Mo48Si12N40 in the amorphous state, melt-quenched / PBEsol (remark: a learned potential made the glass) / separation of the closest pair of Si atoms 2.33 Å / smallest distance between silicon and nitrogen atoms 1.67 Å / smallest distance between silicon and molybdenum atoms 2.36 Å / separation of the closest pair of N atoms 2.36 Å / smallest distance between nitrogen and molybdenum atoms 1.81 Å / separation of the closest pair of Mo atoms 2.45 Å